Calculated properties

[r2SCAN ΔSCF on r2SCAN+rVV10 geometries] Ir(111) (clean surface), surface Ir atom (bonded to 9 Ir, and to C of the adsorbate; 0.1 Å above the adsorbate-free surface's top heavy atom; one of 2 alike) beside intact adsorbed C2H2, adsorbate coverage of 0.98 per nm²: Ir 4f7/2 core-level binding energy relative to EF (calibrated against one experimental peak) = 60.60 eV, XPS chemical shift of Ir 4f7/2 from the substrate component = -0.21 eV, Ir 4f7/2 core-level shift excluding final-state screening, relative to the same line of the substrate = -0.33 eV, final-state (screening) contribution to the Ir 4f7/2 binding energy shift from the substrate line = 0.12 eV